Calculated properties

transition-state theory on rev-vdW-DF2//r2SCAN+rVV10 predicts that H2 adsorbed on a-HfO2:OH (6.7 per nm²) with Ru(chd)(CO)2* from the Ru(chd)(CO)3 → Ru(chd)(CO)2* + CO step (1.19 nm² cell, gas at 10 Pa) (remark: not checked against measurements; one patch of a glass that a learned potential made) has a log10(θ) at adsorption-desorption equilibrium for the intact molecule, 250 °C, reactions ignored of -7.9. transition-state theory on r2SCAN+rVV10 gives the reaction [C4H9S]* + Mo(CO)6 → [C4H9S]Mo(CO)5* + CO at a full inhibitor layer of butanethiol (bound by BuSH → C4H9S* + ½ H2; 5.6 per nm²), less one molecule per cell, on clean TiN(100) (1.78 nm² cell, gas at 10 Pa) (remark: not checked against measurements; an unconfirmed saddle; the reference layer relaxed to a lower form; with estimated vibrations) a log10 of the site-normalized net reaction rate in s⁻¹ at 150 °C, with competing channels neglected of -28.5, a log10 of the site-normalized net reaction rate in s⁻¹ at 250 °C, with competing channels neglected of -23.4 and a log10 of the site-normalized net reaction rate in s⁻¹ at 350 °C, with competing channels neglected of -19.9. optB88-vdW//r2SCAN+rVV10 gives the reaction O-H* + Ru(acac)2(CO)2 → O-Ru(acac)(CO)2* + Hacac (Ru(acac)2(CO)2 = bis(acetylacetonato)dicarbonylruthenium) at a full inhibitor layer of (dimethylamino)trimethylsilane (bound by SiMe3(NMe2) + H* → SiC3H9* + C2H7N; 2.8 per nm²), less one molecule per cell, on amorphous SiO2 with 4.1 OH/nm² (1.45 nm² cell) (remark: not checked against measurements; one patch of a glass that a learned potential made; the slab has a lower form; the top may be a constrained point on the way into the layer) a transition-state energy relative to the separated reactants of -0.04 eV and a transition-state energy difference between the inhibited and uninhibited surfaces (inhibited − uninhibited, each at its best site) of 0.48 eV. rev-vdW-DF2//r2SCAN+rVV10 gives the reaction Ru(EtCp)(dmpd) → C14H19Ru* + H* (by C-H scission; Ru(EtCp)(dmpd) = (2,4-dimethylpentadienyl)(ethylcyclopentadienyl)ruthenium) at a full inhibitor layer of ethanol (bound by EtOH → C2H5O* + ½ H2; 5.7 per nm²), less one molecule per cell, on bare (0001) face of ruthenium (1.57 nm² cell) (remark: not checked against measurements; the inhibitors move aside, over an unknown barrier) a transition-state energy relative to the separated reactants of 1.05 eV, a transition-state energy relative to the adsorbed state of 1.58 eV, a transition-state energy difference between the inhibited and uninhibited surfaces (inhibited − uninhibited, each at its best site) of 2.22 eV and an energy change of reaction from isolated reactants to adsorbed products of 0.16 eV. transition-state theory on rev-vdW-DF2//r2SCAN+rVV10 predicts that the reaction HfCp(NMe2)3 → C11H22HfN3* + H* (by C-H scission; HfCp(NMe2)3 = (cyclopentadienyl)tris(dimethylamido)hafnium) at a full inhibitor layer of octylphosphonic acid (bound by OctPO3H2 → PC8H18O3* + ½ H2; 5.4 per nm²), less one molecule per cell, on bare (111) face of copper (1.48 nm² cell, gas at 10 Pa) (remark: not checked against measurements; a surface atom is drawn up, over an unknown barrier; from a constrained structure, not a true saddle; its electronic state is in doubt; the reference layer relaxed to a lower form; with estimated vibrations) has a log k (base 10, k in s⁻¹) for the surface reaction from the adsorbed state at 250 °C of -31.7. r2SCAN+rVV10 gives the reaction CHO2* + H2 → HCOOH + H* at a full inhibitor layer of HCOOH (bound by HCOOH → CHO2* + ½ H2; 7.4 per nm²) on bare (110) face of tungsten (1.48 nm² cell) a d_TS(H–O) of the bond formed in the reaction of 1.33 Å, a H-H distance at the transition state, for a bond that the reaction breaks of 0.95 Å, a shorter of the two scissile oxygen–tungsten bond distances at the transition state of 2.03 Å, an oxygen–tungsten distance in the transition state for the longer of the two such bonds broken in the reaction of 3.57 Å, a TS imaginary frequency (lower bound) of 774 cm-1 and a zero-point energy difference between the transition state and the separated reactants of 0.07 eV. transition-state theory on rev-vdW-DF2//r2SCAN+rVV10 predicts that the reaction Si-H* + RuO4 → Si-(RuO4·H)* on Si(110) surface with each topmost Si atom capped by one hydrogen atom (1.25 nm² cell, gas at 10 Pa) (remark: this method missed its lab check on sticking probabilities; a lower path may exist; a lower, reacted state exists; an electron probably moves on adsorption) has a log10 of the site-normalized net reaction rate in s⁻¹ at 150 °C, with competing channels neglected of 2.8, a log10 of the site-normalized net reaction rate in s⁻¹ at 250 °C, with competing channels neglected of 2.5, a log10 of the site-normalized net reaction rate in s⁻¹ at 350 °C, with competing channels neglected of 2.3 and a log10 of the site-normalized net reaction rate in s⁻¹ at 450 °C, with competing channels neglected of 2.2.